tetragonal Sc$_{2}$NiAl$_{8}$ (No. 123) by r²SCAN -> average DOS within approximately ±0.4 eV of the Fermi level 0.293 states/eV per atom
orthorhombic La$_{3}$Y$_{3}$Zn$_{3}$AlIn$_{2}$ (No. 44) by r²SCAN -> average DOS within approximately ±0.4 eV of the Fermi level 0.694 states/eV per atom
tetragonal Ca$_{3}$Cd$_{2}$Al (No. 123) by r²SCAN+SOC -> average DOS within approximately ±0.4 eV of the Fermi level 0.531 states/eV per atom
rhombohedral Lu$_{6}$TeS$_{12}$ (No. 148) by MS1 -> average DOS within approximately ±0.4 eV of the Fermi level 0.338 states/eV per atom
Ca2Co4Si2GeSb (Amm2) by HISS -> average DOS within approximately ±0.4 eV of the Fermi level 0.199 states/eV per atom, ΔH$_{mix}$ relative to CaCo$_{2}$SiGe (I4mm) and CaCo$_{2}$SiSb (I4mm) 10.73 meV per atom
W3MoGeSi7 (P4mm) by r²SCAN -> average DOS within approximately ±0.4 eV of the Fermi level 0.097 states/eV per atom
monoclinic La$_{2}$Zn$_{2}$AsP (No. 12) by GGA-PBEsol -> average DOS within approximately ±0.4 eV of the Fermi level 0.376 states/eV per atom, polycrystalline shear modulus in the Voigt-Reuss-Hill approximation 52.91 GPa, Young's modulus (Voigt–Reuss–Hill average) 131.5 GPa, max. Γ phonon freq. (computed cell) 329.8 cm-1, ΔH$_{mix}$ relative to LaZnAs (P63/mmc) and LaZnP (P63/mmc) 3.533 meV per atom, Voigt-Reuss-Hill Poisson ratio ν$_{VRH}$ 0.243
tetragonal HfPd$_{2}$Al (No. 139) by TASK -> average DOS within approximately ±0.4 eV of the Fermi level 0.471 states/eV per atom
tetragonal CdZrZn (No. 129) by AM05 -> average DOS within approximately ±0.4 eV of the Fermi level 0.536 states/eV per atom
triclinic LiMgSc$_{2}$Pt$_{2}$ (No. 2) by vdW-DF3-opt2 -> average DOS within approximately ±0.4 eV of the Fermi level 0.623 states/eV per atom
orthorhombic CaPd$_{3}$Au$_{2}$ (No. 65) by MS-PBEl -> average DOS within approximately ±0.4 eV of the Fermi level 0.591 states/eV per atom
tetragonal Ca$_{4}$ZnAg (No. 97) by HSE -> average DOS within approximately ±0.4 eV of the Fermi level 0.644 states/eV per atom, max. Γ phonon freq. (computed cell) 170.7 cm-1
orthorhombic MgCdInBi (No. 47) by HSE -> average DOS within approximately ±0.4 eV of the Fermi level 0.347 states/eV per atom, max. Γ phonon freq. (computed cell) 177.1 cm-1
orthorhombic Nb$_{11}$Ni (No. 71) by WC -> average DOS within approximately ±0.4 eV of the Fermi level 1.106 states/eV per atom
rhombohedral TaNbV$_{3}$Al (No. 160) by WC -> average DOS within approximately ±0.4 eV of the Fermi level 1.094 states/eV per atom
tetragonal BaCa$_{4}$Cd (No. 123) by HSE -> average DOS within approximately ±0.4 eV of the Fermi level 0.877 states/eV per atom